Task: estimate the r²SCAN+rVV10 result for Ca2PtSb (P21/m, monoclinic).
Answer: Vzz at the Pt nucleus 32.0 ×10²¹ V/m² and electric field gradient asymmetry η at the platinum nucleus 0.61

Task: estimate the DFT-r2SCAN result for Ba5Si2Bi (I4/mcm, tetragonal).
Answer: DOS-weighted average of E − E_VBM over occupied Ba 5p states -14.32 eV, DOS-weighted average of E − E_VBM over occupied Si 3p states -1.45 eV and DOS-weighted average of E − E_VBM over occupied Bi 6s states -10.45 eV

Q: What does PBE0 give for Sn at the Ga position paired with an O vacancy in beta-Ga2O3?
A: The E_bind (positive = bound) for (Sn_{Ga}–V_{O})^• formed from Sn_{Ga}^• + V_{O}^× is 0.47 eV.

Task: estimate the DFT-r2SCAN result for ScRhPtAu (Pmmm).
Answer: Vzz at the Pt nucleus -10.8 ×10²¹ V/m², electric field gradient asymmetry η at the platinum nucleus 0.31, Vzz at the Au nucleus -10.0 ×10²¹ V/m², electric field gradient asymmetry η at the gold nucleus 0.07, size of the Au NMR quadrupolar coupling CQ 132 MHz and highest NQR transition frequency for Au 66.3 MHz

Q: What does DFT-r2SCAN give for the Mössbauer hyperfine parameters of 197Au in Pd3AuSn6 (R-3m, rhombohedral)?
A: The quadrupole splitting (QS) at the Au site is -2.23 mm/s, the Vzz at the Au nucleus is -21.0 ×10²¹ V/m² and the electric field gradient asymmetry η at the gold nucleus is 0.00.

Task: estimate the r²SCAN with spin–orbit coupling result for Ni2CoGa (I4/mmm, tetragonal).
Answer: orbital moment μL of Ni for spins parallel to the c axis 0.020 μ_B, orbital moment μL of Ga for spins parallel to the c axis -0.002 μ_B and orbital moment μL of Ga for spins parallel to the a axis 0.000 μ_B

Task: estimate the r²SCAN+rVV10 result for GeS (P63mc, hexagonal).
Answer: Ge root mean square displacement (1D RMSD) at 298 K 0.142 angstrom and S root mean square displacement (1D RMSD) at 298 K 0.144 angstrom

Q: What does r²SCAN+rVV10 give for a Te4O9(0001) (R-3)/InSb(111)A (F-43m) stack?
A: The dipole-induced potential shift at the interface is -0.39 eV.

Task: estimate the DFT-r2SCAN result for La12Ir6Sn (Im-3, cubic).
Answer: size of the Ir NMR quadrupolar coupling CQ 587 MHz and highest NQR transition frequency for Ir 307 MHz

Q: What does r²SCAN with spin–orbit coupling give for VF3 (C2/c, monoclinic)?
A: The MAE per unit volume is 0.16 MJ/m³, the magnetocrystalline anisotropy energy is 0.051 meV per magnetic atom, the anisotropy field Ba is 0.88 T, the magnetic hardness parameter √(K/(μ₀M_s²)) is 0.97 and the upper bound on (BH)_max is 43 kJ/m³.

Task: estimate the r²SCAN with spin–orbit coupling result for holes in rucklidgeite (PbBi2Te4) (R-3m, rhombohedral) (remark: The undoped crystal's own electrons and holes change the coefficient by 10 μV/K or more up to 10¹⁹ per cm³ at 300 K, up to 10²⁰ at 600 K and up to 10²⁰ at 900 K, and the second set's often at heavier doping and lower temperature too. Those values hang on the gap, and on giving electrons and holes the same relaxation time. r2SCAN usually makes a gap too narrow. HSE06 gives these bands a gap of 0.11 eV).
Answer: S at carrier concentration 1e+21 cm⁻³ and T = 900 K 127 μV/K

Task: estimate the DFT-r2SCAN result for Ba3MgAg (Cmcm, orthorhombic).
Answer: plasma energy 2.18 eV, rms electron group velocity at EF 3.10 ×10⁵ m/s, bulk resistivity × electron mean free path 34.2 ×10⁻¹⁶ Ω m², smallest principal plasma frequency 1.44 eV, maximum plasma frequency 2.49 eV and ρλ product along the best axis 26.9 ×10⁻¹⁶ Ω m²

Q: What does DFT-HSE06 give for Rb4PuO5 (I4/m)?
A: The calculated band gap Eg is 2.85 eV.

Q: What does r²SCAN with spin–orbit coupling give for TiFeGa5 (P4/mmm)?
A: The orbital moment μL of Fe for spins parallel to the c axis is 0.046 μ_B.

Q: What does DFT-r2SCAN give for Ca5Al2N4 (Cmce, orthorhombic)?
A: The calculated band gap Eg is 0.00 eV.

Q: What does r²SCAN+rVV10 give for BaLaAuTe2Se (Cmcm, orthorhombic)?
A: The Vzz at the Au nucleus is -8.68 ×10²¹ V/m², the electric field gradient asymmetry η at the gold nucleus is 0.41, the size of the Au NMR quadrupolar coupling CQ is 115 MHz and the highest NQR transition frequency for Au is 59.0 MHz.

Q: What does DFT-r2SCAN give for CaAuGa (P-6m2)?
A: The Vzz at the Au nucleus is 39.5 ×10²¹ V/m², the electric field gradient asymmetry η at the gold nucleus is 0.00, the size of the Au NMR quadrupolar coupling CQ is 523 MHz and the highest NQR transition frequency for Au is 262 MHz.

Task: estimate the DFT-r2SCAN result for MnTiVSe4 (Cm, monoclinic).
Answer: r.m.s. amplitude of vibration of vanadium parallel to the a axis at 298 K 0.085 angstrom, u_rms(V) along b at 298 K 0.093 angstrom, root-mean-square displacement of vanadium along the c axis at 298 K 0.082 angstrom, r.m.s. amplitude of vibration of selenium parallel to the a axis at 298 K 0.085 angstrom, u_rms(Se) along b at 298 K 0.083 angstrom and root-mean-square displacement of selenium along the c axis at 298 K 0.081 angstrom

Q: What does DFT-r2SCAN give for Sr9In4N (I4/m)?
A: The Vzz at the In nucleus is 9.05 ×10²¹ V/m², the electric field gradient asymmetry η at the indium nucleus is 0.10, the size of the In NMR quadrupolar coupling CQ is 169 MHz, the highest NQR transition frequency for In is 28.1 MHz, the Vzz at the N nucleus is 2.49 ×10²¹ V/m² and the electric field gradient asymmetry η at the nitrogen nucleus is 0.00.

Task: estimate the r²SCAN with spin–orbit coupling result for Nb2FeIn (P4/mmm).
Answer: MAE per unit volume 0.20 MJ/m³ and magnetocrystalline anisotropy energy 0.083 meV per magnetic atom

Task: estimate the r²SCAN+U result for NiIrO4 (Cmmm, orthorhombic).
Answer: DOS(EF) (with SOC) 0.08 per eV per atom

Q: What does DFT-r2SCAN give for Y6Au2Se (P21/c, monoclinic)?
A: The Vzz at the Au nucleus is 21.0 ×10²¹ V/m², the electric field gradient asymmetry η at the gold nucleus is 0.93, the size of the Au NMR quadrupolar coupling CQ is 277 MHz and the highest NQR transition frequency for Au is 157 MHz.

Task: estimate the r²SCAN with spin–orbit coupling result for Rh2VGe (I4/mmm, tetragonal).
Answer: orbital moment μL of Rh for spins parallel to the c axis 0.002 μ_B, μ_orb of Rh (spins ∥ [1 −1 0]) -0.001 μ_B and μ_orb of V (spins ∥ [1 −1 0]) 0.008 μ_B

Task: estimate the r²SCAN with spin–orbit coupling result for NiPd14Zn (Amm2, orthorhombic).
Answer: MAE per unit volume 0.11 MJ/m³ and magnetocrystalline anisotropy energy 0.16 meV per magnetic atom

Task: estimate the r²SCAN with spin–orbit coupling result for Co2Pd (Pnma, orthorhombic).
Answer: MAE per unit volume 0.18 MJ/m³, magnetocrystalline anisotropy energy 0.021 meV per magnetic atom, anisotropy field Ba 0.35 T, magnetic hardness parameter √(K/(μ₀M_s²)) 0.36 and upper bound on (BH)_max 264 kJ/m³

Q: What does DFT-r2SCAN give for La4PtAg2In (R-3m, rhombohedral)?
A: The Vzz at the Pt nucleus is 20.1 ×10²¹ V/m² and the electric field gradient asymmetry η at the platinum nucleus is 0.00.

Q: What does DFT-r2SCAN give for a Ti0.7La0.3O1.59N0.18/Si gate stack (remark: a learned potential made the glass; this method failed its lab check)?
A: The mass density of the insulator is 4.410 g/cm3 and the high-frequency dielectric constant of the insulator is 4.755.

Task: estimate the DFT-r2SCAN result for the 197Au Mössbauer spectrum of CaMgAu2Ga (I-4m2).
Answer: quadrupole splitting (QS) at the Au site -2.41 mm/s, Vzz at the Au nucleus -20.1 ×10²¹ V/m² and electric field gradient asymmetry η at the gold nucleus 0.92

Q: What does r²SCAN with HSE06 band edges give for vanadium at the Bi position in Bi2Si2O7 (C2/m, monoclinic)?
A: The ZPL energy for electron capture by the +1 charge state is 1.91 eV, the reorganisation energy λ for electron capture by a centre of charge +1 is 1.10 eV, the mean phonon energy Eph for capture of an electron by the +1 charge state is 82 meV, the classical CC-diagram barrier to nonradiative electron trapping by a defect of charge +1 is 0.15 eV, the luminescence band maximum for radiative capture of an electron by the defect with charge +1 is 0.81 eV and the full width at half maximum of the emission band at 300 K for electron capture at charge +1 is 0.74 eV.

Q: What does DFT-HSE06 give for RbTl2Cu2Br7 (R32, rhombohedral)?
A: The calculated band gap Eg is 1.35 eV.

Task: estimate the r²SCAN with spin–orbit coupling result for Ti5Co3 (P63/mcm, hexagonal).
Answer: orbital moment μL of Co for spins parallel to the c axis 0.012 μ_B and orbital moment μL of Co for spins parallel to the a axis 0.014 μ_B

Task: estimate the r²SCAN with HSE06 band edges result for H vacancy in Hg2P2O7·2H2O (P-1) (site 2i at 0.42 0.96 0.25).
Answer: ZPL energy for electron capture by the 0 charge state 2.02 eV, reorganisation energy λ for electron capture by a centre of charge 0 1.41 eV, mean phonon energy Eph for capture of an electron by the 0 charge state 75 meV and classical CC-diagram barrier to nonradiative electron trapping by a defect of charge 0 0.07 eV